Computed values

At the r2SCAN meta-GGA level, Au4ZnGe2 (P4/mmm) (on the lattice of Rh4ZnGe2) shows a mean distance to the nearest neighbour of 2.513 Å and a mean distance from the Au site to its 12 nearest neighbours of 2.737 Å.
According to r2SCAN meta-GGA, ScRh$_{2}$Si$_{2}$ (I4/mmm) (in the ScCu$_{2}$Si$_{2}$ lattice) has a mean distance to the nearest neighbour of 2.447 Å and a mean distance from the Rh site to its 4 nearest neighbours of 2.326 Å.
At the r2SCAN meta-GGA level, Cu2GaScS4 (I-42m) (on the lattice of Cu2GaAlS4) shows a mean distance to the nearest neighbour of 2.269 Å and a mean distance from the Sc site to its 4 nearest neighbours of 2.415 Å.
According to r2SCAN meta-GGA, LiTiPtAl (F$\bar{4}$3m) (in the LiTiPtIn lattice) has a mean distance to the nearest neighbour of 2.741 Å and a mean distance from the Al site to its 8 nearest neighbours of 2.741 Å.
According to HSE06 hybrid DFT, ordered Mg$_{0.2}$Zn$_{0.8}$S$_{0.6}$Te$_{0.4}$ (Imm2) (in the CdZn$_{4}$S$_{3}$Te$_{2}$ lattice) has a mean distance to the nearest neighbour of 2.463 Å and a mean distance from the Mg site to its 4 nearest neighbours of 2.615 Å.
At the DFT (PBEsol) level, Pb$_{3}$Hg$_{2}$Se$_{3}$Te$_{2}$ (Cm) (in the Cd$_{3}$Hg$_{2}$Se$_{3}$Te$_{2}$ lattice) shows a mean distance to the nearest neighbour of 2.755 Å and a mean distance from the Pb site to its 4 nearest neighbours of 2.982 Å.
At the r2SCAN+D3(BJ) level, Al$_{2}$HfN$_{2}$ (R$\bar{3}$m) (in the Sc$_{2}$HfN$_{2}$ lattice) shows a mean distance to the nearest neighbour of 2.144 Å and a mean distance from the Al site to its 3 nearest neighbours of 2.052 Å.
According to HSE06 hybrid DFT, Sr$_{6}$S$_{5}$Se (C2/m) ((001)-plane biaxial strain: +2.25%, cell clamped out of plane) has a mean distance to the nearest neighbour of 3.051 Å, a shortest distance from Se to its first shell of neighbours of 3.128 Å and a longest distance from Se to its first shell of neighbours of 3.135 Å.
At the HSE06 hybrid DFT level, beta-platinum dioxide (-4.5% [001] uniaxial strain, lateral dimensions fixed) shows a mean distance to the nearest neighbour of 1.968 Å, a shortest distance from O to its first shell of neighbours of 1.968 Å and a longest distance from O to its first shell of neighbours of 1.974 Å.
At the r2SCAN meta-GGA level, SrAs3 (C2/m) (on the lattice of SrP3) shows a mean distance to the nearest neighbour of 2.540 Å and a mean distance from the As site to its first shell of neighbours of 2.384 Å.
At the r2SCAN meta-GGA level, FrCsAgGaCl$_{6}$ (F$\bar{4}$3m) (in the FrCsAgInCl$_{6}$ lattice) shows a mean distance to the nearest neighbour of 2.729 Å and a mean distance from the Ga site to its 6 nearest neighbours of 2.424 Å.
At the r2SCAN meta-GGA level, MnP-type tungsten phosphide (+2% [100] uniaxial strain, lateral dimensions fixed) shows a mean distance to the nearest neighbour of 2.476 Å, a shortest distance from P to its first shell of neighbours of 2.476 Å and a longest distance from P to its first shell of neighbours of 2.878 Å.